Simulation summary

Formula	Symmetry	Theory	Remark	Calculated band gap [eV]	experiment
C12H8Cl2CoN4S2	P-1	HSE06	-	2.80	-
hexagonal mercury(II) oxide	-	HSE06	-	2.42	HgO (Pnma): band gap 2.2 eV
CaAtBr	C2/m	HSE06	-	4.44	-
CaGa2Br8	C2/m	HSE06	-	4.29	-
C14H16F5N3O	P-1	r2SCAN+rVV10	-	3.10	-
NbCrRu	Amm2	r2SCAN	-	0.00	-
Sr3La4O9	Cc	HSE06	-	5.31	-
BaNi3Au2	P6/mmm	r2SCAN	-	0.00	-
BaMgS2	Pmmn	HSE06	-	3.23	-
CeNiCl6	P-31m	HSE06	-	2.86	-
RbTl(HF2)2	I422	HSE06	-	6.09	-
CsAmS2	R-3m	HSE06	-	1.43	-
PoSeS	P21/m	HSE06	-	0.95	-
Cs2TlInBr6	Fm-3m	HSE06	-	2.26	-
EuAgMo2O8	I-4	HSE06	-	1.96	-
TmAlCO	P63mc	HSE06	4f levels left out	2.30	-
CsNaMg2Sb2	P4mm	HSE06	-	1.42	-
Cu6CoO8	Fm-3m	HSE06	-	0.35	-
CsNaReH9	Pnma	r2SCAN	-	5.51	-
Li2TlYBr6	R3	HSE06	-	4.66	-
C7H5Cl5OTi	P-1	HSE06	-	3.07	-
WO(Se2O5)(SeO3)	Cc	HSE06	-	3.57	-
gallium germanium telluride	R-3m	GW (G₀W₀@r2SCAN)	-	1.11	-
Ni5PdZn6	Cmmm	r2SCAN	-	0.00	-
Ba5Sb3F	I4/mcm	r2SCAN+rVV10	-	0.88	-
AmGe(PO4)2	C2/m	HSE06	-	1.68	-
NaPtIrO4	Imma	HSE06	-	1.92	-
CsCoNp2S4	Cmcm	HSE06	-	0.42	-
Hg3ZrSe2F6	P-3m1	HSE06	-	4.46	-
iron aluminate	I41/amd	HSE06	-	3.41	-
Sr3Au	P4/mmm	r2SCAN	-	0.00	-
KSrSb	P4/nmm	HSE06	-	1.87	-